The band of the Si-O stretch of OH bonded to Si (mixed with the Si-O stretch of O bonded to Ru and Si; the highest in wavenumber of 3 such; one mode per cell) at the reacting site after the step O-H* + O-Ru(C5H5)* → (O)2Ru* + CpH (earlier: RuCp2 binds at O-H and loses Cp as CpH) on amorphous SiO2 with 4.1 OH per nm² (1.5 nm² cell) was studied in r2SCAN+rVV10 (remark: such values missed their lab check in r2SCAN+rVV10; one small patch, and a learned potential made the glass; the product may have lower forms), where its harmonic wavenumber equals 1021 cm-1 and its harmonic wavenumber with D in place of H equals 993 cm-1.